Q: What does PBE+D3(BJ) give for VSe2 (P-3m1)?
A: The density of electronic states g(E) within roughly 0.2 eV on either side of the Fermi level is 0.649 states/eV per atom, the average band velocity magnitude at EF is 3.303 10⁵ m/s, the spin polarisation of the electronic states near the Fermi level is -0.88 % and the maximum local spin moment is 0.474 μ_B.

Q: What does PBE give for the (001) face of pyrite-type platinum dibismuthide (slab thickness = 13.7 Å)?
A: The density of electronic states g(E) within roughly 0.2 eV on either side of the Fermi level is 0.434 states/eV per atom.

Task: estimate the PBEsol result for the (001) face of Pd-Au compound PdAu2 (I4/mmm, No. 139) (slab thickness = 11.8 Å).
Answer: density of electronic states g(E) within roughly 0.2 eV on either side of the Fermi level 0.446 states/eV per atom

Task: estimate the r²SCAN result for the (010) face of WSiC2 (Pmn21, No. 31) (slab thickness = 6.6 Å).
Answer: density of electronic states g(E) within roughly 0.2 eV on either side of the Fermi level 0.955 states/eV per atom